RPBE//rev-vdW-DF2 gives Si₂H₆* → SiH₃SiH₂* + H* on Ru(0001) precovered with 11.8 F/nm² (1.02 nm² cell) (remark: the barrier may be too high, as the path starts above the reactants' lowest state; any barrier to entering the layer is left out; an earlier saddle may be higher) a transition-state energy referenced to the vapour-phase reactant of 0.65 eV.